* SrAl2TiO6 [I-42m]: PBEsol CBM effective mass 1.32 mₑ
* rhombohedral Al4C3, +1.2% axial strain in the [1-100] direction: revPBE+D3(BJ) (remark: doubtful) CBM effective mass 0.33 mₑ
* monoclinic Ge6Si5Sn [Pm]: LDA (remark: doubtful) CBM effective mass 0.26 mₑ
* trigonal InO4P [P3121], sheared by +1.5% between the [1-100] and [11-20] axes: PBEsol CBM effective mass 0.48 mₑ
* brannerite-type O6V2Zn [C2/m], -2.4% axial strain in the [010] direction: LDA (remark: doubtful) CBM effective mass 2.00 mₑ
* monoclinic LaO8ScTa2 [Cm], -1% axial strain in the [100] direction: PBEsol (remark: doubtful) CBM effective mass 1.52 mₑ
* monoclinic Sc6Se2Te7 [C2/m]: rev-vdW-DF2 (remark: doubtful) CBM effective mass 0.49 mₑ
* monoclinic O5TaV [Pm], with the lattice vectors of TaNbO5: PBE (remark: doubtful) CBM effective mass 0.79 mₑ
* zinc blende InP, -2% axial strain in the [111] direction: RPBE CBM effective mass 0.04 mₑ; vs experiment: unstrained InP (zincblende, F-43m): electron mass 0.077 m_e (300 K)
* orthorhombic CO6Sn2 [C222]: PBEsol CBM effective mass 0.41 mₑ
* triclinic GeO8Si2Zr [P1]: PBEsol CBM effective mass 0.75 mₑ
* rhombohedral AsCsF6 [R-3], with the lattice vectors of CsSbF6: LDA CBM effective mass 0.85 mₑ
* tetragonal O2SnZn [P4mm]: LDA CBM effective mass 0.47 mₑ
* rhombohedral Br3Cl3Cs3Lu [R3m], under 1 GPa pressure: PBEsol CBM effective mass 0.39 mₑ
* tetragonal HfO9Sr3Zr2 [P4/mmm], +2% axial strain in the [001] direction: rev-vdW-DF2 CBM effective mass 0.50 mₑ
* Cd6S5Se [P3m1]: LAK CBM effective mass 0.17 mₑ
* LiGaHf2O6 [Pmm2], on the lattice of LiInHf2O6: PW91 CBM effective mass 0.69 mₑ
* monoclinic BaO6SrTi2 [Pm], (100)-plane biaxial strain: +2.4%: PBE CBM effective mass 0.63 mₑ
* triclinic GaGeO7ScSi [P1], (001)-plane biaxial strain: -2%: r²SCAN+D3(BJ)-ATM CBM effective mass 0.49 mₑ
* cubic BaO6SrZr2 [Fm-3m]: vdW-DF CBM effective mass 0.50 mₑ
* trigonal Ge2Lu2O5 [P-3m1]: LDA (VWN) CBM effective mass 0.36 mₑ
* orthorhombic O3SiZn [Ibam], -1% axial strain in the [010] direction: LDA CBM effective mass 0.45 mₑ
* tetragonal InNbO4 [P-4m2], under 2 GPa pressure: PBE (remark: doubtful) CBM effective mass 0.68 mₑ
* monoclinic In3N8Sc2Y3 [Cm]: r2SCAN CBM effective mass 0.42 mₑ